DFT results

Compound  System  Method  Remark  Ionization potential [eV]
In<sub>2</sub>TeSe  two-dimensional structure  r²SCAN+D3(BJ)  doubtful  5.87
MoWS<sub>4</sub>  two-dimensional structure, +1% biaxial strain in its plane  DFT-LDA  -  6.02
CdF2  sheet, +3.2% uniaxial strain along a shortest lattice vector, other dimensions held  RPBE  -  8.45
GeBi2STe3  sheet, +1.5% uniaxial strain in its plane, at right angles to a shortest lattice vector  LAK  doubtful  5.32
In<sub>2</sub>BiSbTe<sub>6</sub>  two-dimensional structure, -1% uniaxial strain along a shortest lattice vector  SCAN  -  5.30
InTe  two-dimensional structure, +2% biaxial strain in its plane  DFT-LDA  -  5.53
WSSe  two-dimensional structure  HSE06@PBE  -  5.53
TiHf<sub>3</sub>Se<sub>8</sub>  two-dimensional structure, -0.5% uniaxial strain in its plane, at right angles to a shortest lattice vector  HSE06 hybrid DFT  -  5.92
In<sub>2</sub>SeS  two-dimensional structure, -1% biaxial strain in its plane  DFT (PBEsol)  doubtful  6.33
Mo<sub>2</sub>SSe<sub>3</sub>  two-dimensional structure, +1.6% uniaxial strain along a shortest lattice vector  DFT (PBE)  doubtful  5.33
WSeTe  two-dimensional structure, +0.5% biaxial strain in its plane  DFT-LDA  doubtful  5.57
BiSbTe<sub>3</sub>  two-dimensional structure  HSE06@PBE  doubtful  5.22